First-principles data

CS$_{2}$ (Cmce); M11; computed band gap: 8.64 eV
La2MnCuSi4 (Amm2); MACE-MPA-0 (machine-learned potential); volume: 19.1 Å³ per atom
Ni$_{2}$PdRhGe$_{2}$ (P4mm), +0.75% uniaxial strain parallel to [100]; MACE-MPA-0 (machine-learned potential); volume: 13.6 Å³ per atom
NiMnBaP$_{2}$ (I-4m2); DFT-r2SCAN; volume: 18.1 Å³ per atom
C2N4O4Te3 (C2/c), -1.2% uniaxial strain along [010]; rVV10; energy relative to the unstrained cell: 0.487 meV/atom; uniaxial stress, positive in tension: -0.733 GPa
Sn$_{3}$TiS$_{6}$Se$_{2}$ (C2); DFT-r2SCAN; shortest distance from S to its first shell of neighbours: 2.390 Å; longest distance from S to its first shell of neighbours: 2.622 Å
EuAgTeF (P4/nmm), on the lattice of EuAgSeF; DFT-PBEsol; mean distance to the nearest neighbour: 2.616 Å; mean distance from the Te site to its 4 nearest neighbours: 2.791 Å
PtHf$_{4}$Se$_{5}$Te$_{5}$ (P3m1); DFT-HSE06; density of states within about 0.4 eV of the Fermi level: 0.121 states/eV per atom
Hg$_{2}$Cu$_{4}$SiGeS$_{4}$Se$_{4}$ (P1); DFT-HSE06; longest distance from Ge to its first shell of neighbours: 2.371 Å
tetragonal CuSrO$_{2}$; DFT (LDA); density of states within about 0.2 eV of the Fermi level: 0.183 states/eV per atom; mean Fermi velocity: 6.631 10⁵ m/s
PbGa$_{3}$Ba$_{4}$ (Pmm2); DFT (LDA); density of states within about 0.2 eV of the Fermi level: 1.060 states/eV per atom
Au$_{2}$Rh$_{4}$Sc$_{2}$B (I4/mmm); MACE-MPA-0 (machine-learned potential) (remark: without LO-TO splitting); highest zone-center phonon frequency: 502 cm⁻¹
RaCaScSbO6 (F-43m); HSE06+BSE; binding energy of the lowest direct exciton: 0.609 eV; refractive index at 589 nm with excitons: 2.049
Bi$_{4}$PbSrO$_{8}$ (Cm); r²SCAN+D3(BJ) (remark: doubtful); hole mass (harmonic mean over directions): 2.350 m_e
InV$_{5}$C$_{2}$ (Immm); r²SCAN+rVV10; computed band gap: 0.00 eV
ZrP$_{2}$O$_{6}$Cl$_{2}$ (P-3m1); MS0; computed smallest direct gap: 4.795 eV